crystal; space group; system; theory; remark; result
ReW2Ni12; I4/m, #87; -; PBEsol; -; "polycrystalline transverse sound velocity 3.053 km s⁻¹; Debye temperature (elastic) 454.3 K"
PdNi2Al3; P4/mmm, #123; (101) surface plane, 5.5 Å thick layer; HISS; -; DOS within ~0.2 eV of EF 0.410 states/eV per atom
monoclinic fergusonite lutetium niobate; -; (010) surface plane, 5.4 Å thick layer; HSE06; -; calculated smallest direct gap 5.644 eV
CrAlSe3; Cmc21, #36; -; MVS; -; highest spin magnetic moment among all atomic sites 3.252 μB
Sc2RuIn; P4/mmm, #123; (110) surface plane, 4.6 Å thick layer; v2-sregTM; -; work function φ 4.11 eV
gallium tantalate; C2/m, #12; (001) surface plane, 12.8 Å thick layer; PBEsol; -; surface energy 0.52 J/m²
Ca5Ir3O12; P-62m; Hf substituting for Ir, 1 in 6; PBEsol; -; DOS within ~0.4 eV of EF 0.548 states/eV per atom
SnGe3SeTe3; Cm, #8; neutral tellurium vacancy (next to 4 Ge and 2 Sn), 48-atom supercell, elemental reference states; LDA; doubtful: it includes the strain energy of another functional's geometry; energy of formation 2.27 eV